Computed values

Cs3ZnH5 (I4/mcm), holes / r2SCAN with spin–orbit coupling / (S²σ/τ)_max at T = 300 K 3.6 ×10¹⁰ W/(m K² s) / (S²σ/τ)_max at T = 600 K 9.7 ×10¹⁰ W/(m K² s) / (S²σ/τ)_max at T = 900 K 16 ×10¹⁰ W/(m K² s)
Cu2BeGeS4 (I-42m), mobile electrons / r2SCAN with spin–orbit coupling (remark: The undoped crystal's own electrons and holes change the coefficient by 10 μV/K or more up to 10¹⁸ per cm³ at 600 K and up to 10¹⁹ at 900 K, and the second set's often at heavier doping and lower temperature too. Those values hang on the gap, and on giving electrons and holes the same relaxation time. r2SCAN usually makes a gap too narrow. HSE06 gives these bands a gap of 1.53 eV) / (S²σ/τ)_max at T = 300 K 7.8 ×10¹⁰ W/(m K² s) / (S²σ/τ)_max at T = 600 K 21 ×10¹⁰ W/(m K² s) / (S²σ/τ)_max at T = 900 K 37 ×10¹⁰ W/(m K² s)